Relaxed structures from a DFT study of Mn on Ga's site at the perfect screw dislocation in GaAs (F-43m)

They can include metastable forms and reference structures, such as a clean host or a free molecule. Learned potentials proposed many of the starting structures, and made any amorphous part.

The defect in the dipole's cell (As288Ga287Mn, net moment 4 μB), relaxed in r2SCAN:
576
Lattice="21.2493 -19.6576 2.0034 20.655 19.6576 -2.0062 0 0 16.0337" pbc="T T T"
Ga 30.106 10.233 -0.972
As 13.82 9.336 -0.758
As 27.776 9.468 -0.756
Ga 13.829 6.884 -0.678
As 25.464 6.186 -0.564
As 20.823 9.435 -0.559
Ga 16.135 10.15 -0.587
Ga 23.119 10.249 -0.593
As 16.163 12.617 -0.559
Ga 25.426 13.556 -0.595
As 18.508 6.136 -0.502
Ga 20.821 6.99 -0.5
As 23.116 12.715 -0.506
Ga 18.475 13.465 -0.463
Ga 18.537 3.684 -0.36
As 18.44 15.929 -0.328
Ga 20.74 16.781 -0.297
Ga 40.731 0.4 0.025
As 20.662 19.234 -0.03
Ga 5.788 0.483 0.113
Ga 29.996 0.556 0.299
As 25.701 -3.653 0.389
Ga 14.121 -2.954 0.382
As 5.684 2.923 0.386
Ga 35.98 3.605 0.432
Ga 28.016 -2.808 0.473
As 33.673 2.731 0.604
Ga 7.999 3.695 0.621
As 11.853 -3.882 0.693
As 8.003 6.162 0.735
As 30.405 -6.947 0.839
Ga 11.811 -6.298 0.773
Ga 31.286 6.956 0.906
As 10.328 9.399 0.983
As 31.293 9.413 0.982
As 9.46 -6.969 1.119
Ga 10.324 6.938 1.063
Ga 32.716 -6.152 1.201
As 28.94 6.256 1.216
Ga 12.662 10.167 1.209
As 32.7 -3.666 1.294
As 12.717 2.776 1.33
Ga 28.951 3.834 1.294
Ga 26.604 10.278 1.291
As 14.997 6.073 1.372
Ga 24.294 7.008 1.447
As 17.296 9.364 1.409
As 24.285 9.463 1.417
As 26.615 12.741 1.362
Ga 14.992 13.437 1.428
Ga 7.041 -2.768 1.527
Ga 15.018 3.623 1.52
As 21.982 6.173 1.522
Ga 17.298 6.928 1.472
Mn 19.627 10.213 1.47
As 19.646 12.698 1.533
Ga 21.932 13.532 1.519
As 4.742 -3.639 1.584
Ga 35.035 -2.932 1.585
As 26.662 2.91 1.578
As 10.708 -0.571 1.66
As 19.709 2.859 1.68
Ga 22.009 3.716 1.666
As 21.912 15.986 1.681
As 34.89 -0.486 1.905
Ga 12.94 0.365 1.919
Ga 26.608 0.442 1.898
As 17.502 -0.449 2.024
As 24.34 -0.393 1.983
Ga 2.284 0.439 2.004
Ga 19.794 0.411 1.971
Ga 37.216 0.371 2.006
As 6.956 -0.332 2.096
As 20.007 -16.806 2.294
Ga 22.309 -15.952 2.309
As 22.196 -3.687 2.289
Ga 17.569 -2.901 2.277
Ga 24.498 -2.834 2.327
As 22.282 -13.497 2.447
As 19.922 -6.985 2.444
Ga 22.231 -6.142 2.448
As 15.269 -3.75 2.404
As 37.168 2.813 2.389
Ga 4.532 3.732 2.408
Ga 17.624 -12.744 2.494
Ga 24.593 -12.66 2.519
As 17.619 -10.285 2.545
As 24.591 -10.201 2.549
Ga 19.932 -9.443 2.495
Ga 15.279 -6.204 2.541
As 15.309 -13.586 2.593
As 26.911 -6.902 2.607
As 29.269 -3.627 2.611
Ga 10.609 -2.916 2.613
Ga 26.904 -9.359 2.681
As 9.171 3.012 2.723
Ga 32.477 3.636 2.743
Ga 12.966 -9.476 2.76
As 12.97 -7.027 2.774
Ga 29.243 -6.097 2.785
As 32.477 6.102 2.835
Ga 30.03 0.606 2.905
Ga 30.11 10.248 3.038
Ga 9.074 0.608 3.068
As 11.514 6.106 3.137
As 33.923 -7.038 3.198
Ga 8.286 -6.102 3.188
Ga 11.519 3.639 3.23
As 30.129 3.01 3.251
Ga 13.833 6.915 3.334
Ga 27.778 7.012 3.275
As 13.814 9.375 3.272
As 27.783 9.468 3.266
As 8.314 -3.63 3.362
Ga 31.568 -2.916 3.36
As 25.464 6.192 3.444
Ga 16.143 10.165 3.389
As 16.156 12.632 3.443
Ga 25.422 13.547 3.406
As 18.502 6.123 3.493
Ga 20.816 6.978 3.53
As 20.816 9.422 3.497
Ga 23.111 10.242 3.456
As 23.113 12.707 3.494
Ga 18.468 13.488 3.524
As 36.224 -3.762 3.569
Ga 3.553 -2.823 3.648
As 16.216 2.811 3.583
Ga 18.525 3.669 3.648
Ga 25.487 3.739 3.565
Ga 38.524 -2.911 3.695
As 23.183 2.894 3.686
As 18.426 15.947 3.693
Ga 20.729 16.793 3.717
As 38.456 -0.456 3.949
As 27.911 -0.333 3.878
As 3.39 -0.385 3.993
As 20.959 -0.419 3.998
Ga 16.262 0.374 3.968
Ga 23.237 0.445 3.969
Ga 40.748 0.401 4.002
As 20.637 19.243 3.997
As 13.935 -0.482 4.07
Ga 5.656 0.445 4.077
Ga 33.901 0.366 4.056
As 23.479 -16.769 4.289
Ga 18.824 -16 4.33
As 18.737 -3.723 4.294
Ga 21.037 -2.868 4.265
As 31.667 -0.57 4.313
Ga 18.761 -6.178 4.443
As 25.692 -3.636 4.392
Ga 14.077 -2.926 4.39
Ga 27.995 -2.768 4.447
As 5.708 2.912 4.397
As 18.8 -13.542 4.477
As 25.758 -13.471 4.53
Ga 21.111 -12.697 4.46
As 21.104 -10.239 4.501
Ga 23.418 -9.397 4.537
As 16.453 -7.02 4.53
As 23.411 -6.938 4.477
Ga 35.983 3.632 4.457
Ga 14.145 -12.763 4.643
Ga 16.457 -9.476 4.566
Ga 25.726 -6.096 4.566
As 33.68 2.782 4.643
Ga 28.071 -12.653 4.701
As 14.147 -10.311 4.713
As 28.071 -10.2 4.707
As 11.744 -3.662 4.679
Ga 7.995 3.836 4.682
Ga 11.758 -6.147 4.774
As 7.983 6.257 4.759
Ga 30.398 -9.423 4.937
As 30.412 -6.968 4.852
Ga 31.282 6.938 4.906
As 10.329 9.412 4.996
As 31.29 9.4 4.983
As 9.451 -6.946 5.136
Ga 10.329 6.955 5.071
Ga 32.767 -6.303 5.197
As 28.962 6.162 5.235
As 32.808 -3.887 5.278
Ga 12.656 10.18 5.256
Ga 26.613 10.29 5.301
As 12.718 2.735 5.369
Ga 28.957 3.697 5.352
As 15.011 6.074 5.376
As 17.329 9.377 5.417
As 24.309 9.451 5.435
As 26.602 12.742 5.373
Ga 14.99 13.436 5.442
Ga 7.061 -2.81 5.502
Ga 15.026 3.611 5.535
As 21.988 6.151 5.534
Ga 17.329 6.92 5.477
Ga 24.296 6.995 5.459
Ga 19.658 10.2 5.485
As 19.63 12.667 5.525
Ga 21.94 13.514 5.52
As 4.748 -3.655 5.584
Ga 35.079 -2.962 5.589
As 26.641 2.924 5.586
Ga 9.04 0.557 5.675
As 19.708 2.854 5.683
Ga 22.013 3.701 5.672
As 21.912 15.973 5.68
As 35.141 -0.511 5.934
Ga 19.778 0.405 5.947
Ga 26.743 0.485 5.861
As 17.497 -0.459 5.971
As 6.832 -0.388 6.027
As 24.438 -0.377 5.986
Ga 37.381 0.374 6.019
Ga 12.849 0.33 6.133
Ga 2.277 0.441 6.051
As 20.006 -16.808 6.298
Ga 22.308 -15.959 6.312
As 22.21 -3.678 6.305
Ga 17.56 -2.907 6.271
Ga 24.513 -2.82 6.343
As 15.261 -3.76 6.385
As 37.195 2.81 6.39
Ga 4.529 3.732 6.391
As 22.284 -13.503 6.453
Ga 17.629 -12.734 6.506
Ga 24.595 -12.661 6.529
Ga 19.936 -9.436 6.506
As 19.928 -6.979 6.458
Ga 15.276 -6.214 6.535
Ga 22.239 -6.135 6.459
As 15.316 -13.568 6.613
As 17.624 -10.276 6.558
As 24.586 -10.206 6.557
As 26.9 -6.926 6.609
As 29.225 -3.653 6.588
Ga 12.961 -9.483 6.733
Ga 26.904 -9.384 6.684
As 12.96 -7.028 6.721
As 9.168 2.871 6.655
Ga 29.221 -6.111 6.782
Ga 10.609 -3.014 6.827
Ga 32.435 3.641 6.784
As 31.65 -0.594 6.906
As 32.461 6.105 6.85
Ga 30.113 10.233 7.045
As 10.695 -0.589 7.084
As 11.506 6.102 7.139
Ga 8.268 -6.107 7.209
Ga 31.565 -3.02 7.163
Ga 11.478 3.641 7.206
Ga 27.775 7.019 7.249
As 33.916 -7.025 7.267
As 30.125 2.87 7.335
Ga 13.839 6.888 7.339
As 13.842 9.341 7.269
As 27.786 9.466 7.262
As 8.272 -3.65 7.403
Ga 16.161 10.171 7.409
Ga 23.128 10.258 7.447
Ga 25.429 13.556 7.421
As 18.511 6.126 7.509
As 25.468 6.181 7.451
Ga 20.824 6.964 7.529
As 20.815 9.419 7.498
As 16.157 12.629 7.453
As 23.115 12.717 7.507
Ga 18.467 13.469 7.537
As 36.218 -3.766 7.605
Ga 3.56 -2.826 7.648
As 16.241 2.819 7.6
Ga 25.484 3.727 7.601
Ga 38.514 -2.906 7.723
As 23.178 2.886 7.695
Ga 18.54 3.675 7.656
As 18.44 15.926 7.692
Ga 20.739 16.781 7.719
Ga 33.805 0.324 7.857
Ga 23.229 0.437 7.943
As 38.45 -0.459 8.022
As 3.485 -0.381 8.005
As 20.933 -0.416 7.991
As 27.787 -0.388 7.964
Ga 16.426 0.384 7.971
Ga 40.731 0.402 8.044
As 20.662 19.232 7.988
As 14.186 -0.503 8.057
Ga 5.788 0.484 8.129
As 23.472 -16.765 8.302
Ga 18.837 -15.989 8.339
As 18.722 -3.718 8.3
Ga 21.023 -2.865 8.268
Ga 29.996 0.555 8.316
Ga 18.751 -6.174 8.45
As 25.7 -3.653 8.405
Ga 14.122 -2.953 8.4
As 5.686 2.924 8.403
Ga 35.979 3.606 8.449
As 18.808 -13.537 8.484
As 25.761 -13.469 8.542
Ga 21.117 -12.695 8.466
As 21.107 -10.239 8.509
Ga 23.419 -9.399 8.547
As 16.441 -7.014 8.54
As 23.411 -6.944 8.487
Ga 28.015 -2.809 8.489
Ga 16.447 -9.471 8.576
Ga 25.726 -6.108 8.574
As 33.673 2.731 8.62
Ga 8.002 3.698 8.638
Ga 14.131 -12.748 8.655
Ga 28.068 -12.629 8.746
As 14.127 -10.285 8.721
As 28.071 -10.18 8.734
As 11.854 -3.881 8.71
Ga 11.812 -6.297 8.79
As 8.006 6.164 8.751
As 30.404 -6.946 8.855
Ga 31.29 6.955 8.922
Ga 30.405 -9.411 8.951
As 10.333 9.401 9
As 31.299 9.412 8.998
As 9.462 -6.969 9.135
Ga 10.328 6.94 9.08
Ga 32.715 -6.15 9.215
As 28.944 6.253 9.232
Ga 12.667 10.17 9.226
As 32.699 -3.665 9.311
As 12.726 2.785 9.348
Ga 28.953 3.832 9.31
Ga 26.621 10.279 9.306
As 15.017 6.092 9.39
As 17.323 9.379 9.438
As 24.303 9.454 9.434
As 26.618 12.741 9.378
Ga 14.986 13.442 9.444
Ga 7.039 -2.768 9.544
Ga 15.03 3.636 9.537
As 21.994 6.153 9.54
Ga 17.334 6.924 9.49
Ga 24.305 6.998 9.463
Ga 19.638 10.214 9.488
As 19.625 12.67 9.541
Ga 21.935 13.509 9.537
As 4.739 -3.64 9.601
Ga 35.034 -2.932 9.599
As 26.665 2.906 9.595
As 10.711 -0.567 9.677
As 19.71 2.853 9.697
Ga 22.014 3.7 9.683
As 21.899 15.964 9.697
As 34.89 -0.486 9.922
Ga 12.944 0.371 9.935
Ga 26.609 0.439 9.916
As 17.503 -0.45 10.041
As 24.341 -0.396 10.001
Ga 2.283 0.438 10.021
Ga 19.795 0.407 9.987
Ga 37.216 0.373 10.024
As 6.955 -0.332 10.113
As 20.007 -16.805 10.312
Ga 22.309 -15.951 10.327
As 22.196 -3.688 10.306
Ga 17.57 -2.901 10.293
Ga 24.498 -2.836 10.344
As 15.27 -3.75 10.421
As 37.168 2.814 10.406
Ga 4.532 3.732 10.425
As 22.282 -13.496 10.464
Ga 17.624 -12.744 10.511
Ga 24.593 -12.659 10.537
Ga 19.932 -9.443 10.512
As 19.922 -6.986 10.461
Ga 22.231 -6.142 10.465
As 15.309 -13.586 10.609
As 17.619 -10.285 10.562
As 24.589 -10.2 10.566
As 26.911 -6.901 10.624
Ga 15.28 -6.204 10.557
As 29.268 -3.626 10.628
Ga 10.611 -2.914 10.63
Ga 26.902 -9.357 10.698
As 9.173 3.013 10.739
Ga 12.971 -9.477 10.777
As 12.971 -7.027 10.79
Ga 29.243 -6.096 10.802
Ga 32.478 3.636 10.76
Ga 30.031 0.605 10.922
As 32.478 6.101 10.853
Ga 9.073 0.608 11.084
Ga 30.119 10.248 11.053
As 33.921 -7.035 11.215
Ga 8.289 -6.101 11.204
Ga 11.522 3.641 11.247
As 11.52 6.108 11.153
As 30.13 3.01 11.269
Ga 27.784 7.01 11.291
As 13.83 9.378 11.282
As 27.794 9.465 11.28
As 8.314 -3.629 11.379
Ga 31.568 -2.915 11.377
Ga 13.84 6.917 11.353
Ga 16.156 10.183 11.431
Ga 25.426 13.545 11.423
As 18.503 6.116 11.519
As 25.471 6.187 11.461
Ga 20.817 6.957 11.532
As 20.811 9.411 11.475
Ga 23.125 10.249 11.453
As 16.146 12.641 11.464
As 23.114 12.706 11.514
As 36.222 -3.759 11.585
As 16.217 2.813 11.601
Ga 25.491 3.734 11.582
Ga 18.459 13.476 11.556
Ga 38.523 -2.91 11.712
Ga 3.543 -2.836 11.664
As 23.187 2.888 11.705
Ga 18.528 3.662 11.666
As 18.426 15.935 11.703
Ga 20.727 16.787 11.735
As 27.912 -0.333 11.896
As 38.456 -0.457 11.965
As 3.385 -0.395 12.008
As 20.96 -0.419 12.016
Ga 16.263 0.375 11.984
Ga 23.238 0.44 11.988
Ga 40.748 0.4 12.018
As 20.636 19.238 12.012
As 13.936 -0.481 12.086
Ga 5.651 0.439 12.093
Ga 33.9 0.366 12.073
As 23.479 -16.77 12.306
Ga 18.824 -15.999 12.347
As 18.737 -3.724 12.311
Ga 21.036 -2.869 12.282
As 31.666 -0.57 12.331
As 25.692 -3.636 12.41
Ga 14.077 -2.925 12.406
As 5.706 2.908 12.413
As 18.8 -13.542 12.494
As 25.758 -13.472 12.547
Ga 21.111 -12.696 12.477
As 21.104 -10.238 12.518
As 16.454 -7.02 12.547
As 23.411 -6.938 12.494
Ga 18.761 -6.178 12.46
Ga 27.996 -2.768 12.465
Ga 35.983 3.631 12.474
Ga 16.458 -9.476 12.584
Ga 23.417 -9.397 12.555
Ga 25.726 -6.095 12.584
Ga 14.146 -12.763 12.66
Ga 28.072 -12.652 12.717
As 14.148 -10.311 12.731
As 28.071 -10.2 12.722
As 11.745 -3.662 12.696
As 33.681 2.782 12.661
Ga 7.994 3.833 12.697
Ga 11.76 -6.147 12.79
As 7.982 6.255 12.774
As 30.412 -6.968 12.869
Ga 31.283 6.939 12.923
Ga 30.397 -9.423 12.951
As 10.328 9.411 13.006
As 31.291 9.4 13.002
Ga 10.328 6.953 13.086
As 9.453 -6.946 13.152
Ga 32.767 -6.301 13.216
As 32.807 -3.886 13.296
As 28.963 6.163 13.254
Ga 12.653 10.178 13.263
Ga 26.615 10.289 13.306
As 12.718 2.734 13.386
Ga 28.958 3.698 13.369
As 15.01 6.074 13.394
As 17.325 9.378 13.448
As 24.311 9.45 13.433
As 26.603 12.741 13.39
Ga 7.059 -2.812 13.518
As 21.988 6.154 13.544
Ga 17.327 6.922 13.501
Ga 24.297 6.994 13.472
Ga 19.656 10.198 13.485
As 19.632 12.664 13.546
Ga 14.989 13.434 13.475
Ga 21.941 13.511 13.546
As 4.745 -3.658 13.601
Ga 35.077 -2.963 13.607
As 26.642 2.925 13.605
Ga 15.026 3.612 13.553
Ga 9.037 0.554 13.69
As 19.708 2.856 13.703
Ga 22.013 3.703 13.686
As 21.912 15.971 13.697
Ga 26.744 0.486 13.879
As 17.497 -0.458 13.988
As 35.14 -0.511 13.951
As 6.83 -0.391 14.043
As 24.439 -0.376 14.006
Ga 19.777 0.406 13.965
Ga 37.38 0.373 14.034
Ga 12.848 0.33 14.15
Ga 2.275 0.438 14.067
As 20.006 -16.809 14.315
Ga 22.308 -15.959 14.329
As 22.21 -3.677 14.322
Ga 17.56 -2.906 14.287
As 15.262 -3.76 14.402
Ga 24.514 -2.819 14.361
As 37.196 2.809 14.407
Ga 4.528 3.73 14.407
As 22.285 -13.503 14.47
Ga 17.629 -12.733 14.523
Ga 24.595 -12.661 14.545
Ga 19.936 -9.435 14.524
As 19.928 -6.978 14.475
Ga 22.239 -6.134 14.477
As 15.317 -13.568 14.631
As 17.624 -10.276 14.576
As 24.587 -10.206 14.573
As 26.9 -6.926 14.626
Ga 15.277 -6.214 14.552
As 29.225 -3.653 14.606
Ga 26.905 -9.384 14.7
As 12.96 -7.027 14.738
As 9.164 2.867 14.67
Ga 12.962 -9.483 14.751
Ga 29.222 -6.111 14.799
Ga 10.609 -3.016 14.842
Ga 32.434 3.642 14.802
As 31.65 -0.594 14.924
As 32.46 6.106 14.868
As 10.694 -0.59 15.1
Ga 8.268 -6.108 15.225
Ga 31.565 -3.019 15.182
Ga 11.472 3.636 15.221
As 11.498 6.097 15.154
As 33.915 -7.026 15.285
Ga 27.771 7.022 15.266
As 8.272 -3.651 15.419
As 30.125 2.871 15.353
As 36.217 -3.766 15.623
As 16.24 2.819 15.617
Ga 25.482 3.733 15.618
Ga 38.513 -2.912 15.733
Ga 3.559 -2.828 15.666
As 23.175 2.895 15.713
Ga 33.805 0.324 15.874
As 38.451 -0.462 16.037
As 3.485 -0.382 16.021
As 20.932 -0.413 16.009
As 27.787 -0.387 15.982
Ga 16.426 0.384 15.987
Ga 23.228 0.444 15.961
As 14.186 -0.503 16.074
As 23.471 -16.768 16.318
As 18.722 -3.717 16.317
Ga 21.023 -2.864 16.286
Ga 18.837 -15.99 16.355
As 18.808 -13.537 16.501
Ga 21.117 -12.695 16.482
As 21.107 -10.239 16.526
As 23.411 -6.944 16.504
Ga 18.751 -6.173 16.467
As 25.761 -13.471 16.558
Ga 16.447 -9.471 16.594
Ga 23.419 -9.4 16.563
As 16.44 -7.013 16.557
Ga 25.726 -6.108 16.591
Ga 14.131 -12.748 16.673
As 14.126 -10.284 16.74
As 28.072 -10.181 16.749
Ga 28.068 -12.631 16.761
Ga 30.406 -9.412 16.965
